DFT results

We ran DFT (r2SCAN) on CaMgIn [Pnma] and found that its resistivity–mean free path product along the worst axis is 26.6 ×10⁻¹⁶ Ω m². When InNiSr [C2/m] is calculated with DFT (r2SCAN), the Ni–Ni nearest-neighbor distance is 2.48 Å, the nearest-neighbour Ni–In distance is 2.58 Å and the nearest-neighbour Sr–Ni distance is 2.90 Å. We ran DFT (r2SCAN) on GeMg$_4$Rh [C2/c] and found that its formation enthalpy is -0.26 eV per atom. When Rh5PdPt6 [Immm] is calculated with DFT (r2SCAN), the density of states at the Fermi energy including spin-orbit interaction is 1.62 per eV per atom.